Computed values

r²SCAN+D3(BJ) predicts that ordered Mg1.5Zn0.5SiO4 (R-3m) has a m_e* of 0.37 mₑ.
r²SCAN predicts that As2BeRb4 (R-3m) has a m_e* of 0.29 mₑ.